First-principles data

According to r²SCAN, a neutral O vacancy in cubic double perovskite barium zinc tungstate (supercell of 40 atoms) has an average outward movement of the atoms coordinating the defect site of -0.365 Å and a displacement d_max of the most displaced host atom of 0.736 Å.